| Formula | System | Method | Remark | Average reaction energy per adsorbate (uncoated surface and gas as reference, negative = favourable) [eV] |
|---|---|---|---|---|
| α-Al<sub>2</sub>O<sub>3</sub> (surface orientation (0001), no adsorbates) | ordered monolayer of the carboxylic acid C12H24O2 (R-COOH → RCOO* + H*, R = undecyl, H* on a surface anion), packing density 5.11 molecules/nm², 1 per supercell | optB88-vdW on rev-vdW-DF2 geometries | not checked against measurements | -3.49 |